Computed values

When an O vacancy with added 2 H near the interface of amorphous HfO2 on amorphous InGaZn4O7 (0.9 Å into the amorphous InGaZn4O7 from interface 2) is calculated with r²SCAN (remark: one site in one model; includes a wider rearrangement of the stack; not checked against measurements), the binding energy relative to 2 separated H interstitials 5.8 Å deep in amorphous InGaZn4O7 (positive for binding), with the Fermi level at the a-InGaZn4O7 CBM is 1.52 eV.